GGA-PBEsol predicts that rhombohedral Ti₂CuAl₃ (space group R-3m, #166) (biaxially strained by +2.25% in the (11-20) plane) has a lowest optical phonon at the zone centre (negative if imaginary) of 107.9 cm⁻¹. r²SCAN gives rhombohedral Mg₃Zn₄S₅Se₂ (space group R3m, #160) (shear strain of +1.2% between the [0001] and [11-20] directions) an energy relative to the unstrained cell of 0.191 meV/atom and a shear stress of 0.234 GPa.